First-principles data

LAK + Landauer transport run on asymmetric 52.2° grain boundary (5 -11 3)/(-5 -9 7) (Σ31) in fcc Ir (remark: the same calculation in r2SCAN missed its lab check) finished: specific resistance = 0.609 fΩ m², mean electron reflection probability (incident from the (5 -11 3) grain) = 55.3 %, mean electron reflection probability (incident from the (-5 -9 7) grain) = 53.3 %, Landauer conductance per area = 0.8921 ×10¹⁵ S/m²
r2SCAN + Landauer transport run on the asymmetric 48.9° grain boundary (1 -4 0)/(-10 -2 7) (Σ51) in L12 Zr3Al (remark: this method missed its lab check on pure metals' clean boundaries; may depend on the cell's size) finished: specific resistance = 3.05 fΩ m², mean electron reflection probability (incident from the (1 -4 0) grain) = 61.6 %, mean electron reflection probability (incident from the (-10 -2 7) grain) = 60.6 %, Landauer conductance per area = 0.2004 ×10¹⁵ S/m²
PBEsol + Landauer transport run on the C11b MoSi2(110) / 2.8 N atoms per nm² / C11b MoSi2(110) junction, listed from the bottom up, close-packed rows parallel (remark: the same calculation in r2SCAN missed its lab check on sharp joins of pure metals; an idealized interface; sensitive to the cell, as the crystal has few channels) finished: specific resistance = 2.58 fΩ m², mean electron reflection probability = 23.8 %, Landauer conductance per area = 0.09230 ×10¹⁵ S/m²
LAK + Landauer transport run on fcc Rh(111) / 4 atomic planes of Mo2N (fcc metal with ordered N in half of its octahedral holes)(001) / fcc Rh(111) junction, written from the bottom layer up, lattice-matched with 15:5:15 surface cells, strains up to 2.5%, close-packed rows misoriented by 4° at the lower interface and 4° at the upper, upper lead a twin of the lower (remark: the same calculation in r2SCAN missed its lab check on sharp joins of pure metals; an idealized interface) finished: specific resistance = 2.49 fΩ m², mean electron reflection probability = 84.9 %, Landauer conductance per area = 0.3406 ×10¹⁵ S/m²
r2SCAN + Landauer transport run on the Σ3 (112)[1-10] symmetric tilt grain boundary in CsCl-type RhAl (remark: this method missed its lab check on pure metals' clean boundaries) finished: specific resistance = 1.87 fΩ m², mean electron reflection probability = 44.4 %, Landauer conductance per area = 0.2377 ×10¹⁵ S/m²
PBEsol + Landauer transport run on the bcc Mo(110) / Nb-terminated A15 Nb3Al(001) junction, listed from the bottom up, matched at 12:3 surface cells, strained by up to 2.6%, close-packed rows parallel (remark: the same calculation in r2SCAN missed its lab check on sharp joins of pure metals; an idealized interface) finished: specific resistance = 1.64 fΩ m², mean electron reflection probability (incident from the lower Mo) = 69.2 %, mean electron reflection probability (incident from the upper Nb3Al) = 53.3 %, Landauer conductance per area = 0.3747 ×10¹⁵ S/m²
LAK + Landauer transport run on MnP-type RhSi 61° (-7 -1 2)/(-5 3 2) asymmetric GB (remark: the same calculation in r2SCAN missed its lab check on pure metals' clean boundaries; a lower structure may exist; sensitive to the cell, as the crystal has few channels) finished: specific resistance = 10.9 fΩ m², mean electron reflection probability (incident from the (-7 -1 2) grain) = 62.2 %, mean electron reflection probability (incident from the (-5 3 2) grain) = 75.7 %, Landauer conductance per area = 0.06308 ×10¹⁵ S/m²
r2SCAN + Landauer transport run on the Σ3 (11-1)/(-1-15)[1-10] asymmetric tilt grain boundary in fcc Au (remark: this method missed its lab check; a lower structure may exist) finished: specific resistance = 0.236 fΩ m², mean electron reflection probability (incident from the (11-1) grain) = 15.3 %, mean electron reflection probability (incident from the (-1-15) grain) = 18.5 %, Landauer conductance per area = 0.7161 ×10¹⁵ S/m²
LAK + Landauer transport run on Σ7 (21-30)[0001] symmetric tilt grain boundary in hcp Re (remark: the same calculation in r2SCAN missed its lab check) finished: specific resistance = 1.28 fΩ m², mean electron reflection probability = 56.7 %, Landauer conductance per area = 0.4438 ×10¹⁵ S/m²
PBEsol + Landauer transport run on the bcc Ta(110) / fcc Rh(111) junction, listed from the bottom up, matched at 9:11 surface cells, strained by up to 0.3%, each crystal's close-packed rows turned from the last one's by 5° (remark: the same calculation in r2SCAN missed its lab check; an idealized interface) finished: specific resistance = 0.789 fΩ m², mean electron reflection probability (incident from the lower Ta) = 56.3 %, mean electron reflection probability (incident from the upper Rh) = 64.9 %, Landauer conductance per area = 0.7684 ×10¹⁵ S/m²
PBEsol + Landauer transport run on hcp Ru(0001) (bottom) / RuSi(110) in the CsCl structure (top), stacking listed from the bottom, 15:8 coincidence supercell, up to 0.8% strain, close-packed rows aligned (remark: the same calculation in r2SCAN missed its lab check on sharp joins of pure metals; an idealized interface) finished: specific resistance = 4.21 fΩ m², mean electron reflection probability (incident from the lower Ru) = 89.4 %, mean electron reflection probability (incident from the upper RuSi) = 59.2 %, Landauer conductance per area = 0.1765 ×10¹⁵ S/m²
LDA + Landauer transport run on the L10 TiAl(101) / 4 atomic planes of hcp Ru(0001) / L10 TiAl(101) junction, listed from the bottom up, matched at 2:4:2 surface cells, strained by up to 2.7%, close-packed rows parallel, the two leads aligned (remark: the same calculation in r2SCAN missed its lab check on sharp joins of pure metals; an idealized interface; its magnetic state is unsure) finished: specific resistance = 1.42 fΩ m², mean electron reflection probability = 55.6 %, Landauer conductance per area = 0.3907 ×10¹⁵ S/m²
PBEsol + Landauer transport run on the asymmetric 54.0° grain boundary (-2 -11 8)/(-4 -1 2) (Σ63) in fcc Rh (remark: the same calculation in r2SCAN missed its lab check; a form of nearly equal energy has another resistance) finished: specific resistance = 0.459 fΩ m², mean electron reflection probability (incident from the (-2 -11 8) grain) = 51.3 %, mean electron reflection probability (incident from the (-4 -1 2) grain) = 51.9 %, Landauer conductance per area = 1.124 ×10¹⁵ S/m²
LAK + Landauer transport run on (21-31) twinning boundary in Ru (hcp) (remark: the same calculation in r2SCAN missed its lab check) finished: specific resistance = 0.779 fΩ m², mean electron reflection probability = 54.2 %, Landauer conductance per area = 0.6955 ×10¹⁵ S/m²
LAK + Landauer transport run on the Σ11 (113)[1-10] symmetric tilt grain boundary in rock-salt HfN (remark: the same calculation in r2SCAN missed its lab check on pure metals' clean boundaries) finished: specific resistance = 5.44 fΩ m², mean electron reflection probability = 85.9 %, Landauer conductance per area = 0.1578 ×10¹⁵ S/m²
PBEsol+SOC + Landauer transport run on the hcp Ru(0001) / fcc Ir(111) junction, the lowest in energy of 3 small samples, listed from the bottom up, strained by up to 0.3%, close-packed rows parallel, with about 25% of the atoms exchanged at random between the two interfacial planes (remark: the same calculation in r2SCAN missed its lab check on sharp joins of pure metals; the mixing is imposed, and needn't be stable) finished: specific resistance = 0.318 fΩ m², mean electron reflection probability (incident from the lower Ru) = 32.4 %, mean electron reflection probability (incident from the upper Ir) = 38.7 %, Landauer conductance per area = 1.119 ×10¹⁵ S/m²
LDA + Landauer transport run on the Σ5 (310)[001] symmetric tilt grain boundary in bcc V (remark: the same calculation in r2SCAN missed its lab check; its magnetic state is unsure; may not be converged) finished: specific resistance = 0.509 fΩ m², mean electron reflection probability = 53.2 %, Landauer conductance per area = 1.046 ×10¹⁵ S/m²
PBEsol + Landauer transport run on the Σ13 (320)[001] symmetric tilt grain boundary in fcc Al (remark: the same calculation in r2SCAN missed its lab check) finished: specific resistance = 0.360 fΩ m², mean electron reflection probability = 34.6 %, Landauer conductance per area = 0.9609 ×10¹⁵ S/m²
PBEsol+SOC + Landauer transport run on (21-31) twinning boundary in Os (hcp) (remark: the same calculation in r2SCAN missed its lab check) finished: specific resistance = 1.29 fΩ m², mean electron reflection probability = 60.0 %, Landauer conductance per area = 0.4651 ×10¹⁵ S/m²
LDA + Landauer transport run on junction of two B20-phase CoSi(001) electrodes separated by a layer of N with an areal density of 7.8 atoms nm⁻², written bottom/top, parallel close-packed rows (remark: the same calculation in r2SCAN missed its lab check on sharp joins of pure metals; an idealized interface; sensitive to the cell, as the crystal has few channels; may not be converged; its magnetic state is unsure; a lower structure may exist) finished: specific resistance = 36.0 fΩ m², mean electron reflection probability = 73.8 %, Landauer conductance per area = 0.02048 ×10¹⁵ S/m²
LAK + Landauer transport run on Σ3 (111)[1-10] symmetric tilt grain boundary in rock-salt TaC (remark: the same calculation in r2SCAN missed its lab check on pure metals' clean boundaries) finished: specific resistance = 0.811 fΩ m², mean electron reflection probability = 48.2 %, Landauer conductance per area = 0.5945 ×10¹⁵ S/m²
LAK + Landauer transport run on CsCl-type RuAl(110)–Si–CsCl-type RuAl(110) junction with 7.9 Si atoms per nm², written bottom/top, parallel close-packed rows (remark: the same calculation in r2SCAN missed its lab check on sharp joins of pure metals; an idealized interface) finished: specific resistance = 1.69 fΩ m², mean electron reflection probability = 69.6 %, Landauer conductance per area = 0.4122 ×10¹⁵ S/m²
r2SCAN + Landauer transport run on Σ19 (116)[1-10] symmetric tilt grain boundary in CsCl-type NiAl (remark: this method missed its lab check on pure metals' clean boundaries) finished: specific resistance = 0.542 fΩ m², mean electron reflection probability = 34.9 %, Landauer conductance per area = 0.6439 ×10¹⁵ S/m²
r2SCAN + Landauer transport run on slab of Ta-terminated rocksalt TaN(111) (7 atomic layers) sandwiched between two C11b MoSi2(110) electrodes, bottom/middle/top, surface cell ratio 3:7:3, ε_max = 3.3%, in-plane rotation of close-packed rows between adjacent crystals 19° (lower interface), 19° (upper interface) (remark: this method missed its lab check on sharp joins of pure metals; an idealized interface; sensitive to the cell, as the crystal has few channels; a lower structure may exist) finished: specific resistance = 12.9 fΩ m², mean electron reflection probability = 60.1 %, Landauer conductance per area = 0.04671 ×10¹⁵ S/m²
PBEsol+SOC + Landauer transport run on the bcc W(110) / 7 N atoms per nm² / bcc W(110) junction, listed from the bottom up, close-packed rows parallel (remark: the same calculation in r2SCAN missed its lab check on sharp joins of pure metals; an idealized interface) finished: specific resistance = 1.27 fΩ m², mean electron reflection probability = 48.6 %, Landauer conductance per area = 0.3839 ×10¹⁵ S/m²
PBEsol + Landauer transport run on MoP (30-34) twin boundary (WC type) (remark: the same calculation in r2SCAN missed its lab check on pure metals' clean boundaries) finished: specific resistance = 2.12 fΩ m², mean electron reflection probability = 60.5 %, Landauer conductance per area = 0.2847 ×10¹⁵ S/m²
r2SCAN + Landauer transport run on Σ43 (761)[-111] symmetric tilt grain boundary in fcc Cu (remark: this method missed its lab check) finished: specific resistance = 0.0782 fΩ m², mean electron reflection probability = 8.37 %, Landauer conductance per area = 1.070 ×10¹⁵ S/m²
PBEsol + Landauer transport run on bcc Ta(110) / C54 TiSi2(001) junction, layers listed bottom to top, 10:4 surface-cell match, strain up to 0.9%, close-packed rows of each crystal rotated 4° from those of the previous one, a < b < c setting (remark: the same calculation in r2SCAN missed its lab check on sharp joins of pure metals; an idealized interface) finished: specific resistance = 1.56 fΩ m², mean electron reflection probability (incident from the lower Ta) = 79.5 %, mean electron reflection probability (incident from the upper TiSi2) = 32.8 %, Landauer conductance per area = 0.3605 ×10¹⁵ S/m²
PBEsol + Landauer transport run on C54-TiSi2 grain boundary (asymmetric, (-1 3 -2)/(-1 0 1), 82° misorientation), axes chosen with a < b < c (remark: the same calculation in r2SCAN missed its lab check on pure metals' clean boundaries; a lower structure may exist; a form of nearly equal energy has another resistance) finished: specific resistance = 2.01 fΩ m², mean electron reflection probability (incident from the (-1 3 -2) grain) = 55.6 %, mean electron reflection probability (incident from the (-1 0 1) grain) = 56.7 %, Landauer conductance per area = 0.2792 ×10¹⁵ S/m²
PBEsol + Landauer transport run on Mo/W5Si3/Mo trilayer of bcc Mo(110) and approximately 10 Å of W5Si3 quenched from the melt, lowest-E of 3 small models, layers in order from the bottom up, parallel close-packed rows (remark: the same calculation in r2SCAN missed its lab check on sharp joins of pure metals; a learned potential made the glass; the film is partly ordered) finished: specific resistance = 2.64 fΩ m², mean electron reflection probability = 76.0 %, Landauer conductance per area = 0.2877 ×10¹⁵ S/m²
LAK + Landauer transport run on the Al-terminated θ-CuAl2(110) / one sheet of h-BN / Al-terminated θ-CuAl2(110) junction, listed from the bottom up, matched at 1:4:1 surface cells, strained by up to 2.2%, each crystal's close-packed rows turned from the last one's by 28° then 28°, taking the sheet's zigzag rows (remark: the same calculation in r2SCAN missed its lab check on sharp joins of pure metals; an idealized interface; may not be converged) finished: specific resistance = 35.0 fΩ m², mean electron reflection probability = 96.9 %, Landauer conductance per area = 0.02771 ×10¹⁵ S/m²
r2SCAN + Landauer transport run on hcp Ru(0001) / melt-quenched RuO2 (thickness ≈ 7 Å) / hcp Ru(0001) trilayer, lowest-E of 3 small models, layers in order from the bottom up, parallel close-packed rows (remark: this method missed its lab check on sharp joins of pure metals; a learned potential made the glass; the film has reacted with the leads) finished: specific resistance = 3.84 fΩ m², mean electron reflection probability = 86.7 %, Landauer conductance per area = 0.2256 ×10¹⁵ S/m²